r2SCAN+rVV10 run on rhombohedral Ge2MoSiO6 (space group R3) finished: mass per unit volume = 4.559 g/cm³, avg. NN distance rNN = 1.851 angstrom, unit-cell edge length a = 4.909 angstrom, average nearest-neighbor distance around Ge (CN = 3) = 1.971 angstrom
r²SCAN run on Al3InSe4 (space group Pm-3m) finished: mass per unit volume = 4.913 g/cm³, avg. NN distance rNN = 2.786 angstrom, unit-cell edge length a = 5.571 angstrom, average nearest-neighbor distance around In (CN = 6) = 2.786 angstrom, average nearest-neighbor distance around Al (CN = 6) = 2.786 angstrom
r²SCAN run on tetragonal VFe2Cu (space group I-4m2) (remark: doubtful) finished: mass per unit volume = 7.755 g/cm³, avg. NN distance rNN = 2.503 angstrom, unit-cell edge length a = 3.540 angstrom, c = 7.730 angstrom, ⟨d⟩ from the Fe site to its 12 NNs = 2.581 angstrom
r²SCAN run on orthorhombic TiMoRu2 (space group Cmcm) finished: mass per unit volume = 9.878 g/cm³, avg. NN distance rNN = 2.588 angstrom, unit-cell edge length a = 6.599 angstrom, unit-cell parameter b = 8.420 angstrom, c = 4.187 angstrom, ⟨d⟩ from the Mo site to its 8 NNs = 2.711 angstrom
GGA-PBEsol run on monoclinic CsSnH2Br (space group Cm) finished: mass per unit volume = 3.945 g/cm³, avg. NN distance rNN = 2.290 angstrom, unit-cell edge length a = 7.094 angstrom, unit-cell parameter b = 7.082 angstrom, c = 5.810 angstrom, ∠(a, c) of the conventional cell = 105.8 degrees
r²SCAN run on trigonal Cd3Mn3Se4Te2 (space group P3m1) (remark: not the ground state) finished: mass per unit volume = 5.062 g/cm³, avg. NN distance rNN = 2.608 angstrom, unit-cell edge length a = 4.366 angstrom, c = 21.32 angstrom, ⟨d⟩ from the Cd site to its 4 NNs = 2.696 angstrom
r²SCAN run on TaTiSi2C4 (space group P3m1) finished: mass per unit volume = 5.748 g/cm³, avg. NN distance rNN = 1.940 angstrom, unit-cell edge length a = 3.215 angstrom, c = 10.75 angstrom, ⟨d⟩ from the Ti site to its 4 NNs = 2.025 angstrom
r²SCAN run on tetragonal NaAgGa2S4 (space group I-42m) finished: mass per unit volume = 3.741 g/cm³, avg. NN distance rNN = 2.378 angstrom, unit-cell edge length a = 5.272 angstrom, c = 12.73 angstrom, ⟨d⟩ from the Na site to its 4 NNs = 2.654 angstrom
HSE run on rhombohedral Ti2Ru3Bi2 (space group R3m) finished: mass per unit volume = 11.11 g/cm³, avg. NN distance rNN = 2.676 angstrom, unit-cell edge length a = 4.436 angstrom, c = 21.49 angstrom, average distance from the Bi site to its first coordination shell = 2.930 angstrom
r²SCAN run on tetragonal Au3Hg2In3Te8 (space group P-4) finished: mass per unit volume = 7.215 g/cm³, avg. NN distance rNN = 2.772 angstrom, unit-cell edge length a = 6.476 angstrom, c = 12.94 angstrom, ⟨d⟩ from the Au site to its 4 NNs = 2.742 angstrom
r²SCAN run on Sc4Pt3 (space group R-3m) finished: mass per unit volume = 9.315 g/cm³, avg. NN distance rNN = 2.779 angstrom, unit-cell edge length a = 4.595 angstrom, c = 22.38 angstrom, ⟨d⟩ from the Pt site to its 8 NNs = 2.818 angstrom
r²SCAN run on orthorhombic Pt4CuAgGa2 (space group Cmmm) finished: mass per unit volume = 15.46 g/cm³, avg. NN distance rNN = 2.685 angstrom, unit-cell edge length a = 5.723 angstrom, unit-cell parameter b = 7.100 angstrom, c = 5.771 angstrom, average nearest-neighbor distance around Cu (CN = 12) = 2.738 angstrom
HSE run on KLi2AsS4 (space group I-42m) finished: mass per unit volume = 2.353 g/cm³, avg. NN distance rNN = 2.381 angstrom, unit-cell edge length a = 6.571 angstrom, c = 8.373 angstrom, average nearest-neighbor distance around Li (CN = 4) = 2.531 angstrom
HSE run on triclinic ZnGaAlSeTe3 (space group P1) finished: mass per unit volume = 5.034 g/cm³, avg. NN distance rNN = 2.526 angstrom, unit-cell edge length a = 5.934 angstrom, unit-cell parameter b = 5.950 angstrom, c = 7.145 angstrom, ⟨d⟩ from the Ga site to its 4 NNs = 2.586 angstrom
r²SCAN run on monoclinic KO (space group C2/m) finished: mass per unit volume = 2.363 g/cm³, avg. NN distance rNN = 2.039 angstrom, unit-cell edge length a = 7.398 angstrom, unit-cell parameter b = 4.876 angstrom, c = 4.765 angstrom, ∠(a, c) of the conventional cell = 115.7 degrees [experiment: KO (Cmce): density 2.4 g/cm³]
r²SCAN run on tetragonal Sr2BiCl2 (space group I4/mmm) finished: mass per unit volume = 4.641 g/cm³, avg. NN distance rNN = 3.097 angstrom, unit-cell edge length a = 4.548 angstrom, c = 15.75 angstrom, ⟨d⟩ from the Cl site to its 4 NNs = 2.907 angstrom
r²SCAN run on monoclinic ordered Ga0.5In0.5F2 (space group C2/c) finished: mass per unit volume = 5.067 g/cm³, avg. NN distance rNN = 1.981 angstrom, unit-cell edge length a = 13.33 angstrom, unit-cell parameter b = 5.035 angstrom, c = 5.351 angstrom, ∠(a, c) of the conventional cell = 108.0 degrees
r²SCAN run on trigonal MgPt3Ag2 (space group P-3m1) finished: mass per unit volume = 14.30 g/cm³, avg. NN distance rNN = 2.729 angstrom, unit-cell edge length a = 4.485 angstrom, c = 5.501 angstrom, average distance from the Pt site to its first coordination shell = 2.885 angstrom
r²SCAN run on tetragonal CaGa2SiP4 (space group I-42m) finished: mass per unit volume = 3.119 g/cm³, avg. NN distance rNN = 2.343 angstrom, unit-cell edge length a = 5.888 angstrom, c = 10.18 angstrom, avg. NN distance (P) = 2.233 angstrom
GGA-PBEsol run on VRu (space group Cmmm) finished: mass per unit volume = 9.599 g/cm³, avg. NN distance rNN = 2.571 angstrom, unit-cell edge length a = 5.868 angstrom, unit-cell parameter b = 6.172 angstrom, c = 2.904 angstrom, ⟨d⟩ from the Ru site to its 13 NNs = 2.709 angstrom
r²SCAN run on rhombohedral Ta2Nb3W (space group R-3m) finished: mass per unit volume = 12.52 g/cm³, avg. NN distance rNN = 2.832 angstrom, unit-cell edge length a = 5.374 angstrom, c = 13.12 angstrom, ⟨d⟩ from the W site to its 6 NNs = 2.681 angstrom
r²SCAN run on tetragonal ZrTaRh2 (space group P4/mmm) finished: mass per unit volume = 11.78 g/cm³, avg. NN distance rNN = 2.750 angstrom, unit-cell edge length a = 3.042 angstrom, c = 7.284 angstrom, ⟨d⟩ from the Rh site to its 14 NNs = 3.003 angstrom
r²SCAN run on monoclinic Ag2HgSnS2TeSe (space group Cm) finished: mass per unit volume = 6.042 g/cm³, avg. NN distance rNN = 2.546 angstrom, unit-cell edge length a = 8.676 angstrom, unit-cell parameter b = 8.319 angstrom, c = 7.476 angstrom, ∠(a, c) of the conventional cell = 124.8 degrees
r²SCAN run on cubic ordered LiMg0.5Cd0.5 (space group Fm-3m) finished: mass per unit volume = 3.385 g/cm³, avg. NN distance rNN = 2.884 angstrom, unit-cell edge length a = 6.661 angstrom, ⟨d⟩ from the Cd site to its 8 NNs = 2.884 angstrom